DFT results

Calculations on the surface reaction NO(ads) → N(ads) + O(ads) on Ru(10-15) with rev-vdW-DF2 yield a N–O distance in the transition state, breaking bond of 1.55 Å, a magnitude of the imaginary frequency at the transition state in the rigid-slab approximation of 391 cm^-1, a net Bader charge of the adsorbate at the transition state of -1.19 e and a ZPE correction to Ea,fwd of -0.03 eV.

Calculations on the reaction NO* → N* + O* on Si-terminated hexagonal MoSi2(10-11) with rev-vdW-DF2 yield a N–O distance in the transition state, breaking bond of 1.80 Å, a magnitude of the imaginary frequency at the transition state in the rigid-slab approximation of 390 cm^-1, a net Bader charge of the adsorbate at the transition state of -2.49 e and a ZPE correction to Ea,fwd of -0.03 eV.

With rev-vdW-DF2, we obtain for NO* dissociation to N* and O* on the Co/Si-terminated CoSi(100) surface a N–O distance in the transition state, breaking bond of 1.62 Å, a magnitude of the imaginary frequency at the transition state in the rigid-slab approximation of 367 cm^-1, a net Bader charge of the adsorbate at the transition state of -1.90 e and a ZPE correction to Ea,fwd of -0.07 eV.

With rev-vdW-DF2, we obtain for NO* dissociation to N* and O* on the Al-terminated RuAl(100) surface a N–O distance in the transition state, breaking bond of 1.72 Å, a magnitude of the imaginary frequency at the transition state in the rigid-slab approximation of 264 cm^-1, a net Bader charge of the adsorbate at the transition state of -2.53 e and a ZPE correction to Ea,fwd of -0.03 eV.

Calculations on NO* dissociation to N* and O* on the Si-terminated NiSi2(111) surface with rev-vdW-DF2 yield a N–O distance in the transition state, breaking bond of 1.80 Å, a magnitude of the imaginary frequency at the transition state in the rigid-slab approximation of 569 cm^-1, a net Bader charge of the adsorbate at the transition state of -2.30 e and a ZPE correction to Ea,fwd of -0.06 eV.